Simulation summary

| formula | system | method | remark | Ea (relative to the adsorbed state) [eV] | transition-state energy relative to the separated reactants [eV] | ΔE‡_rev [eV] | overall barrier height, largest energy difference between any state and a later, higher one [eV] |
|---|---|---|---|---|---|---|---|
| α-cristobalite SiO2(101) with 4.9 single Si-OH groups per nm² | reaction O-SiMe3* + O3 → O-SiMe2(CH2-OOOH)* (oxidant's insertion; following O-H* + SiMe3(NMe2) → O-SiMe3* + HNMe2; the grafted Si is bonded to one O of the surface), lateral cell area of 1.63 nm² | r²SCAN+rVV10 | not checked against measurements; a spin crossing wasn't calculated; one determinant describes ozone poorly | 0.65 | 0.29 | 2.25 | 0.65 |